Simulation summary

A Cu-on-Si substitution (Cu_Si) (6-fold site) in Ni12Zr2Si7 (P-3) (sublattice concentration 1/14) was studied in WC (remark: doubtful: it includes the strain energy of another functional's geometry), where its substitution energy equals 1.99 eV.
A Cu-on-Ir substitution (Cu_Ir) (4-fold site) in Ir5TiMg2B2 (P4/mbm) (sublattice concentration 1/20) was studied in PBEsol (remark: doubtful), where its substitution energy equals 1.12 eV.
A N-on-O substitution (N_O) (4-fold site) in AgKCO3 (Ibca) (sublattice concentration 1/12) was studied in r²SCAN+D3(BJ)-ATM, where its substitution energy equals 3.94 eV.
A Co-on-Al substitution (Co_Al) in D03 AlCu3 (sublattice concentration 1/8) was studied in r2SCAN (remark: doubtful), where its substitution energy equals 1.28 eV.
Cu substituting for Ru in MgLaRu2Ge2 (P4mm) (1 in 8) was studied in PET-OMat-S (machine-learned potential), where its substitution energy equals 0.91 eV.
Within HSE06, a Ga-on-Si substitution (Ga_Si) in WHfSi (Pnma) (sublattice concentration 1/8) is found to have a substitution energy of 0.78 eV.
Within rev-vdW-DF2, a La-on-Y substitution (La_Y) in Pd5YCaSi2 (P4/mmm) (sublattice concentration 1/4) (remark: doubtful: it includes the strain energy of another functional's geometry) is found to have a substitution energy of 0.24 eV.
A Ta-on-Pt substitution (Ta_Pt) in pyrite PtN2 (sublattice concentration 1/8) was studied in PET-OMat-S+D3(BJ) (machine-learned potential), where its substitution energy equals -1.01 eV.